Calculated properties

Q: What does transition-state theory on optB88-vdW//r2SCAN+rVV10 (no better than guessing on published processes) give for the initial uptake of (cyclopentadienyl)tris(dimethylamido)zirconium with no inhibitor on pristine TiN(100) against an amorphous HfO2 surface carrying 6.7 OH groups per nm² (precursor at 10 Pa) (remark: r2SCAN+rVV10 missed its lab check on sticking probabilities; first steps on ideal surfaces, not a film's selectivity; one patch of a glass that a learned potential made; this approach missed its lab check on selectivity; uptake on HfO2 may be too high; uptake on TiN(100) may be too high)?
A: The log₁₀(r(TiN(100))/r(HfO2)), T = 150 °C is 0.0, the log₁₀(r(TiN(100))/r(HfO2)), T = 250 °C is 0.0 and the log₁₀(r(TiN(100))/r(HfO2)), T = 350 °C is -1.2.